First-principles data

When a free-standing 2D crystal of AlCl₃ (C2/m) (3-layer stack) is calculated with optB88-vdW, the mean electron effective mass is 1.38 electron masses.
When a free-standing 2D crystal of ordered GaTe₀.₅Se₀.₅ (P6₃mc) (2-layer stack) is calculated with rev-vdW-DF2, the mean electron effective mass is 0.13 electron masses.
When K₄ZnCd₃O₆ (P1) is calculated with PBE+D3(BJ), the mean electron effective mass is 0.21 electron masses.
We ran r²SCAN on AlInGaAs₃ (Cc) and found that its mean electron effective mass is 0.07 electron masses.
We ran DFT-LDA on ordered In₀.₅Ga₀.₅S (P6₃mc) and found that its mean electron effective mass is 0.13 electron masses.
When YSc2Al3N6 (P2/m) is calculated with mBJ, the mean electron effective mass is 0.41 electron masses.
We ran DFT-LDA on Na₄MgTe₂Cl₂ (I4/mmm) and found that its mean electron effective mass is 0.33 electron masses.
We ran r²SCAN on KInTe2 (I4/mcm) and found that its mean electron effective mass is 0.30 electron masses.
We ran rev-vdW-DF2 on W₃MoS₄TeSe₃ (Pm) (remark: doubtful) and found that its mean electron effective mass is 0.61 electron masses.
We ran GGA-PBE on a sheet of PbO and found that its mean electron effective mass is 0.45 electron masses.
When ordered GeS₀.₇₅Se₁.₂₅ (C2) is calculated with GGA-PBEsol (remark: doubtful), the mean electron effective mass is 1.64 electron masses.
When a free-standing 2D crystal of InGaSeTe (R3m) (3-layer stack) is calculated with r2SCAN+D3(BJ) (remark: doubtful), the mean electron effective mass is 0.16 electron masses.